Calculated properties

Formula, System, Theory, Remark, Te 3d core-level binding energy shift from the defect-free crystal [eV]
CdTe, "V_Te–H_i complex, charge +1, atom: Te with 4 Cd at 2.76 to 2.87 Å, 4.7 Å from the defect", PBEsol ΔSCF on r²SCAN geometries, "such values missed their lab check, which had only other elements", 0.34